{"formula": "Li2NiSnO4", "sg": "P4_122", "case": "temperature: 300", "xc": "r²SCAN+U", "remark": "without scattering by spins", "r2SCAN+U Boltzmann-transport lattice thermal conductivity κl along the highest-κ direction at 300 K [W/(m K)]": 4.60, "orientation-averaged κph at 300 K with all elements monoisotopic (Boltzmann transport, r2SCAN with a Hubbard U correction) [W/(m K)]": 3.95, "BTE-calculated LTC along the a axis at 300 K using r2SCAN+U [W/(m K)]": 3.58, "lattice thermal conductivity along the b axis at 300 K (BTE, r2SCAN+U) [W/(m K)]": 3.58, "phonon thermal conductivity in the c direction at 300 K from the BTE with r2SCAN+U force constants [W/(m K)]": 4.60}
{"formula": "Ga3SiTe2", "sg": "R3m", "xc": "r²SCAN+D4", "net magnetic moment μ [μB/atom]": 0.00}
{"formula": "Ca7(CN2)3F8", "sg": "R-3m", "xc": "r²SCANh", "static relative permittivity": 6.9}
{"formula": "Ni13O14", "sg": "R-3", "xc": "r2SCAN", "elastic shear modulus [GPa]": 92, "modulus of elasticity in tension [GPa]": 240}